Computed values

r²SCAN molecular dynamics run on rearranged form of bare monoclinic HfO2(001), then modified (added HCl: 0.9 per nm²), recoil ejection of OH from the surface, kick along the outward normal to the group OH as a whole, which has 2 O-Hf bonds to the surface and whose O lies 0.94 Å below the highest atom, 1.06 nm² cell at 0 K, one trajectory after a recoil of 7.646 eV finished: net restoring force F acting on the recoiling OH at 5.94 fs = 3.79 eV/Å, net restoring force F acting on the recoiling OH at 12.77 fs = 3.74 eV/Å, net restoring force F acting on the recoiling OH at 21.07 fs = 2.67 eV/Å, net restoring force F acting on the recoiling OH at 30.07 fs = 1.83 eV/Å, net restoring force F acting on the recoiling OH at 43.57 fs = 0.57 eV/Å, net restoring force F acting on the recoiling OH at 57.02 fs = 0.43 eV/Å